First-principles data

r2SCAN run on rearranged form of amorphous InGaZnO4 with OH, then modified (added HF: 5.2 per nm²), recoil ejection of ZnF from the surface, kick along the outward normal to the group ZnF as a whole with ligands that it shared with its neighbours, which has 3 Zn-O, 1 Zn-F and 1 F-Zn bonds to the surface and whose Zn lies 3.80 Å below the highest atom, 1.16 nm² cell at 0 K (remark: a learned potential made the glass) finished: mean Zn–O anchoring bond length, pre-kick = 2.00 angstrom, interatomic distance in the Zn–F bond to the surface before momentum transfer = 2.12 angstrom, interatomic distance in the F–Zn bond to the surface before momentum transfer = 2.01 angstrom, d(Zn-F) within the group, prior to the kick = 2.05 angstrom, sum of Bader charges over the group's atoms prior to recoil = 0.57 e, net Bader charge of the kicked zinc atom prior to recoil = 1.35 e